## wurtzite ZnO (space group P63mc, no. 186), complex of an O vacancy and Zn-site Li, energetically preferred configuration in each charge state
r²SCAN results
remark: not checked against measurements
relaxation volume (charge +1, Fermi level at the valence band top): 8.0 Å³
relaxation volume (charge +1, Fermi level at the conduction band bottom): 9.7 Å³
slope of the formation energy with tensile biaxial strain in the (001) plane (charge +1, Fermi level at the valence band top): -104 meV/%
slope of the formation energy with tensile strain under uniaxial stress along [100] (charge +1, Fermi level at the valence band top, minimum over orientations): -30 meV/%
slope of the formation energy with tensile strain under uniaxial stress along [100] (charge +1, Fermi level at the valence band top, maximum over orientations): -21 meV/%

## beta-Ga2O3, Ga-site Os, energetically preferred configuration in each charge state
r²SCAN results
remark: not checked against measurements
relaxation volume (charge +1, Fermi level at the valence band top): 3.5 Å³
relaxation volume (charge +1, Fermi level at the conduction band bottom): 10.7 Å³

## face-centered cubic Rh, substitutional Re
PBEsol results
remark: this method missed its lab check
relaxation volume: 0.9 Å³
slope of the formation energy with tensile biaxial strain in the (111) plane: -24 meV/%
slope of the formation energy with tensile strain under uniaxial stress along [100]: -6 meV/%

## MgO (space group Fm-3m), N on O's site next to interstitial H, in its lowest form at each charge
DD-r²SCAN results
remark: not checked against measurements
relaxation volume (charge +1, Fermi level at the valence band top): 6.5 Å³
relaxation volume (charge +1, Fermi level at the conduction band bottom): 16.8 Å³

## cubic Y2O3, complex of an O vacancy and O-site F, ground-state configuration along the migration path
HSE06 results
remark: a rival form or path lies close; not checked against measurements
relaxation volume (charge +1, Fermi level at the valence band top): 2.8 Å³
relaxation volume (charge +1, Fermi level at the conduction band bottom): 7.4 Å³

## beta-Si3N4, complex of N-site O and N-site C, energetically preferred configuration in each charge state
DD-r²SCAN results
remark: the pair may not be bound; not checked against measurements
relaxation volume (charge +1, Fermi level at the valence band top): 2.6 Å³
relaxation volume (charge +1, Fermi level at the conduction band bottom): 4.8 Å³

## HfO2 (space group Pca21), interstitial Ti, in the lowest form on its migration path
r²SCAN results
remark: not checked against measurements
relaxation volume (charge +4, Fermi level at the valence band top): 24.0 Å³
relaxation volume (charge +4, Fermi level at the conduction band bottom): 31.1 Å³

## Nb (space group Im-3m), interstitial H, in the lowest form on its migration path
RPBE results
remark: the same calculation in PBEsol missed its lab check
relaxation volume: 3.2 Å³

## 4H-SiC (space group P63mc), O on C's site next to a vacancy of Si, in its lowest form at each charge
DD-r²SCAN results
remark: not checked against measurements
relaxation volume (charge 0): -0.9 Å³
slope of the formation energy with tensile biaxial strain in the (001) plane (charge 0): -17 meV/%
slope of the formation energy with tensile strain under uniaxial stress along [100] (charge 0, minimum over orientations): -33 meV/%
slope of the formation energy with tensile strain under uniaxial stress along [100] (charge 0, maximum over orientations): 46 meV/%

## cubic C (space group Fd-3m, no. 227), complex of substitutional Mg and substitutional As, energetically preferred configuration in each charge state
DD-r²SCAN results
relaxation volume (charge 0): 18.5 Å³
slope of the formation energy with tensile biaxial strain in the (001) plane (charge 0): -968 meV/%
slope of the formation energy with tensile strain under uniaxial stress along [110] (charge 0, minimum over orientations): -629 meV/%
slope of the formation energy with tensile strain under uniaxial stress along [110] (charge 0, maximum over orientations): -329 meV/%

## α-quartz SiO2 (space group P3221, no. 154), vanadium at an interstitial site, ground-state configuration along the migration path
HSE06 results
remark: not checked against measurements
relaxation volume (charge +2, Fermi level at the valence band top): 4.6 Å³
relaxation volume (charge +2, Fermi level at the conduction band bottom): 38.3 Å³

## 2H-AlN, H at an interstitial site, energetically preferred configuration in each charge state
HSE06 results
remark: not checked against measurements
relaxation volume (charge -1, Fermi level at the valence band top): 4.0 Å³
relaxation volume (charge -1, Fermi level at the conduction band bottom): -3.0 Å³
slope of the formation energy with tensile biaxial strain in the (001) plane (charge -1, Fermi level at the valence band top): -124 meV/%
slope of the formation energy with tensile strain under uniaxial stress along [100] (charge -1, Fermi level at the valence band top): -44 meV/%

## rock-salt ZrN, Zr-site vanadium
RPBE results
remark: not checked against measurements
relaxation volume: -4.6 Å³
local moment on the solute: 1.7 μB
change in the total moment from the defect: 1.6 μB
slope of the formation energy with tensile biaxial strain in the (001) plane: 107 meV/%
slope of the formation energy with tensile strain under uniaxial stress along [100]: 44 meV/%

## Si-I, substitutional Cd, energetically preferred configuration in each charge state
r²SCAN results
remark: the spin is unsure
relaxation volume (charge +1, Fermi level at the valence band top): 10.8 Å³
relaxation volume (charge +1, Fermi level at the conduction band bottom): 8.0 Å³
slope of the formation energy with tensile biaxial strain in the (001) plane (charge +1, Fermi level at the valence band top): -83 meV/%
slope of the formation energy with tensile strain under uniaxial stress along [110] (charge +1, Fermi level at the valence band top): -39 meV/%

## hexagonal GeO2, Cu at an interstitial site, ground-state configuration along the migration path
PBEsol results
remark: not checked against measurements
relaxation volume (charge +1, Fermi level at the valence band top): 8.9 Å³
relaxation volume (charge +1, Fermi level at the conduction band bottom): 13.9 Å³

## wurtzite GaN, Ga-site Sr, energetically preferred configuration in each charge state
r²SCAN results
remark: not checked against measurements
relaxation volume (charge +1, Fermi level at the valence band top): 15.9 Å³
relaxation volume (charge +1, Fermi level at the conduction band bottom): 21.6 Å³
slope of the formation energy with tensile biaxial strain in the (001) plane (charge +1, Fermi level at the valence band top): -348 meV/%
slope of the formation energy with tensile strain under uniaxial stress along [100] (charge +1, Fermi level at the valence band top, minimum over orientations): -118 meV/%
slope of the formation energy with tensile strain under uniaxial stress along [100] (charge +1, Fermi level at the valence band top, maximum over orientations): -118 meV/%

## orthorhombic NiSi (space group Pnma, no. 62), O at an interstitial site, ground-state configuration along the migration path
RPBE results
remark: a rival form or path lies close; not checked against measurements
relaxation volume: 13.4 Å³

## zinc-blende Si0.5Ge0.5 (space group F-43m, no. 216), complex of a Si vacancy and Ge-site B, atomically ordered alloy, global-minimum geometry for each charge state q
DD-r²SCAN results
remark: not checked against measurements
relaxation volume (charge +1, Fermi level at the valence band top): -18.6 Å³
relaxation volume (charge +1, Fermi level at the conduction band bottom): -21.2 Å³
slope of the formation energy with tensile biaxial strain in the (001) plane (charge +1, Fermi level at the valence band top): 130 meV/%
slope of the formation energy with tensile strain under uniaxial stress along [110] (charge +1, Fermi level at the valence band top, minimum over orientations): 13 meV/%
slope of the formation energy with tensile strain under uniaxial stress along [110] (charge +1, Fermi level at the valence band top, maximum over orientations): 113 meV/%

## GaP (space group F-43m), In on Ga's site at the intrinsic stacking fault on (111), charge 0
r²SCAN (VASP) results
relaxation volume (far from the fault): 9.4 Å³

## zinc-blende InP, In-site Si, energetically preferred configuration in each charge state
r²SCAN results
relaxation volume (charge +1, Fermi level at the valence band top): -15.5 Å³
relaxation volume (charge +1, Fermi level at the conduction band bottom): -1.8 Å³
slope of the formation energy with tensile biaxial strain in the (001) plane (charge +1, Fermi level at the valence band top): 60 meV/%
slope of the formation energy with tensile strain under uniaxial stress along [110] (charge +1, Fermi level at the valence band top): 30 meV/%

## cubic Co (space group Fm-3m, no. 225), substitutional Si
PBEsol results
remark: the same calculation in RPBE missed its lab check
relaxation volume: -0.7 Å³
slope of the formation energy with tensile biaxial strain in the (111) plane: 14 meV/%
slope of the formation energy with tensile strain under uniaxial stress along [100]: 3 meV/%

## tetragonal rutile SnO2, Sn-site W, energetically preferred configuration in each charge state
r²SCAN results
remark: not checked against measurements
relaxation volume (charge +1, Fermi level at the valence band top): -3.8 Å³
relaxation volume (charge +1, Fermi level at the conduction band bottom): 4.8 Å³

## cubic Cu (space group Fm-3m, no. 225), vacancy on the Cu sublattice at the (111) intrinsic SF
r²SCAN results
relaxation volume (far from the fault): -3.7 Å³

## ZB GaAs, Ga-site Cu, energetically preferred configuration in each charge state
HSE06 results
relaxation volume (charge -2, Fermi level at the valence band top): -3.4 Å³
relaxation volume (charge -2, Fermi level at the conduction band bottom): -40.9 Å³
slope of the formation energy with tensile biaxial strain in the (001) plane (charge -2, Fermi level at the valence band top): 17 meV/%
slope of the formation energy with tensile strain under uniaxial stress along [110] (charge -2, Fermi level at the valence band top): 9 meV/%